Q: What does r2SCAN give for CrAgGe2 (Pbcm)?
A: The density is 7.15 g/cm³, the energy above competing phases is 180 meV/atom, the cohesive energy is 3.35 eV/atom and the states at Fermi level is 0.32 per eV per atom.

Task: estimate the r2SCAN result for K2Ti5Te8 (P2/m).
Answer: density 5.20 g/cm³, cohesive energy 3.79 eV/atom and states at Fermi level 0.342 per eV per atom

Task: estimate the r2SCAN result for Ni2Pd11Sn3 (P4/mmm).
Answer: density 11.17 g/cm³, cohesive energy 4.36 eV/atom and states at Fermi level 0.558 per eV per atom

Q: What does r2SCAN give for LaF (P6<sub>3</sub>/mmc)?
A: The density is 6.64 g/cm³, the cohesive energy is 5.07 eV/atom and the states at Fermi level is 0.339 per eV per atom.

Q: What does r²SCAN+rVV10 give for Sn<sub>4</sub>As<sub>2</sub>Se (Cmcm)?
A: The density is 6.52 g/cm³, the energy above competing phases is 34 meV/atom, the cohesive energy is 3.40 eV/atom and the states at Fermi level is 0.21 per eV per atom.

Q: What does r2SCAN give for WRu<sub>3</sub>B (Pm-3m)?
A: The density is 12.76 g/cm³, the cohesive energy is 6.52 eV/atom and the states at Fermi level is 0.616 per eV per atom.

Q: What does r2SCAN give for Y2ScZrO5N (P21)?
A: The density is 5.33 g/cm³, the energy above competing phases is 77 meV/atom and the cohesive energy is 7.13 eV/atom.

Q: What does r2SCAN give for Hf<sub>2</sub>TiO<sub>6</sub> (P321)?
A: The density is 7.96 g/cm³ and the cohesive energy is 7.44 eV/atom.

Q: What does r2SCAN give for AgOF (P-1)?
A: The density is 5.29 g/cm³, the energy above competing phases is 48 meV/atom and the cohesive energy is 2.91 eV/atom.

Task: estimate the r2SCAN result for NdZr<sub>3</sub>Ta<sub>2</sub> (Pmm2).
Answer: density 9.31 g/cm³, energy above competing phases 70 meV/atom and states at Fermi level 1.06 per eV per atom

Task: estimate the r2SCAN result for Cu<sub>2</sub>MoO<sub>3</sub> (Cm).
Answer: density 6.62 g/cm³, energy above competing phases 238 meV/atom and cohesive energy 4.81 eV/atom

Task: estimate the r2SCAN result for Cs2PtI4Cl2 (C2/m).
Answer: density 4.83 g/cm³, energy above competing phases 51 meV/atom and cohesive energy 2.74 eV/atom